DFT results

Bi2O(SeO4)2 (space group P-1), (021) surface by DFT (r2SCAN) → surface energy 0.28 J m⁻²
SrHoNiH5 (space group #198) by DFT (r2SCAN) (remark: 4f moments left out) → net magnetic moment μ 0.00 Bohr magnetons per atom
V4SiC2 (space group #63) by isotropic Eliashberg theory in r2SCAN → isotropic Migdal–Eliashberg critical temperature 0.3 K
Cs4B6Sb11 (space group #196) by hybrid DFT (HSE06) → volume 36.7 A^3/atom